According to PET-OMAD-S (machine-learned potential), Sb substituting for Si (site 1 of 3) in TiSi3C4 (P3m1) (1 in 12) has a substitution energy of 2.81 eV.